Calculated properties

1. silanol-terminated SiO$_2$ (α-cristobalite, (101) face) with 4.9 single ≡Si–OH sites per nm², C atom (in a molecule with no bond to the surface; bonded to 2 H and 2 C) of intact adsorbed (2,4-dimethylpentadienyl)(ethylcyclopentadienyl)ruthenium, coverage 0.61 per nm²: HSE06 ΔSCF on r²SCAN+rVV10 geometries (remark: its lab check passed, but had no case like this) C 1s core-level binding energy (CLBE, from the surface's pre-adsorption vacuum level, aligned to one measured peak) 290.57 eV
2. HfO$_2$(-111) (monoclinic, hydroxylated, 2.3 terminal OH nm⁻² + 2.3 bridging OH nm⁻²), C atom (bonded to 2 H, N and C; one of 3 alike) of intact adsorbed NEt3, coverage 0.76 per nm²: PBEsol ΔSCF on r²SCAN+rVV10 geometries (remark: its lab check passed, but had no case like this) C 1s core-level binding energy (CLBE, from the surface's pre-adsorption vacuum level, aligned to one measured peak) 290.56 eV